Calculated properties

Crystal, Space group, System, Functional, Remark, Result
bare monoclinic ZrO2(-111), -, "F atom (bonded to B) of intact adsorbed BF3, coverage 0.75 per nm²", r2SCAN on r2SCAN+rVV10 geometries, -, "ground-state q_Bader(F) -0.84 e; Bader charge of F with the core hole (hole charge included) 0.01 e; screening electrons gained by the adsorbate with the core hole (Bader count, which overstates charge transfer) 0.15"
ZrSi2, "Cmcm, orthorhombic", "V_Zr–F complex, F coordination: 1 Si, host Si off-site", r²SCAN, -, QTAIM atomic charge q(F) -0.95 e; F Bader volume 10.0 Å³
clean h-La2O3(0001) surface, -, "F atom (bonded to 3 La of the surface; F-surface La 2.46 to 2.59 Å) of reacted XeF2 (split into Xe (on La) and 2 × F (on La)), adsorbed at a surface density of 0.83 × 10¹⁴ per cm²", r2SCAN on r2SCAN+rVV10 geometries, other products may be lower, ground-state q_Bader(F) -0.82 e
fluorinated monoclinic HfO2(-111) surface (18.3 F/nm²), -, "F atom (bonded to Xe) of intact adsorbed XeF2, adsorbed at a surface density of 0.76 × 10¹⁴ per cm²", r2SCAN on r2SCAN+rVV10 geometries, "the surface is metastable, as it has a lower form; a bond of the surface opens", ground-state q_Bader(F) -0.53 e
hydrogen-passivated Ge(100)-2×1 surface with a single H on every dimer atom, -, "F atom (bonded to Ge of the surface; accepting an H bond from F) of reacted F2 (split into HF (with H from the slab, with no bond to the surface) and F (on Ge)), adsorbed at a surface density of 0.78 × 10¹⁴ per cm²", r2SCAN on r2SCAN+rVV10 geometries, other products may be lower, "ground-state q_Bader(F) -0.74 e; Bader charge of F with the core hole (hole charge included) -0.02 e; screening electrons gained by the adsorbate with the core hole (Bader count, which overstates charge transfer) 0.26"
Mo2C, "Pbcn, orthorhombic", "V_Mo–F complex, F adjacent to 3 Mo and 1 C", r²SCAN, -, QTAIM atomic charge q(F) -0.74 e; F Bader volume 9.6 Å³
bare β-Si3N4(0001), -, "F atom (bonded to Si, and to Si of the surface; one of 2 alike) of intact adsorbed SiF4, coverage 0.67 per nm²", r2SCAN on r2SCAN+rVV10 geometries, "the surface is metastable, as it has a lower form; partly dissociated, with a bond stretched by over 18%; at best metastable, as a reacted form is lower", "ground-state q_Bader(F) -0.87 e; Bader charge of F with the core hole (hole charge included) -0.09 e; screening electrons gained by the adsorbate with the core hole (Bader count, which overstates charge transfer) 0.21; max–min spread in initial-state F 1s chemical shifts among like atoms 0.27 eV"
wurtzite GaN, -, "F interstitial next to Ca substituting for Ga (F_{i}–Ca_{Ga}), charge -2, atom: F with 5 Ga at 1.99 to 2.59 Å, 1 Ca at 2.08 Å and 6 N at 2.33 to 2.56 Å, part of the defect", r²SCAN, -, F Bader charge q (ground state) -0.84 e